{"compound": "an extra Re atom in amorphous Mo2C", "system": "relaxed from the largest voids, mean over sites", "method": "r2SCAN", "remark": "this method missed its lab check; a learned potential made the glass; other atoms move most in some hops; single hops understate the barrier to diffusion", "lowest barrier for a single hop [eV]": 2.09, "solution energy at the saddle point of the lowest-barrier hop, relative to bulk Re [eV]": 3.37}